Computed values

α-cristobalite SiO2(101) with a surface NH2 density of 4.9 nm⁻², etch step (*O)3SiF + HF(g) + H2O(g) → (*O)2SiF2 + *OH + H2O(g) (HF breaking the Si-O back bond, with H2O as the proton's relay), simulation box with 1.63 nm² in-plane area by RPBE//r2SCAN+rVV10 (remark: not checked against measurements; a proton is already shared or passed in the adsorbed state; other bonds change too; the surface is metastable, as it has a lower form) → total adsorption energy of the two co-adsorbed reactants (negative for exothermic adsorption) -0.63 eV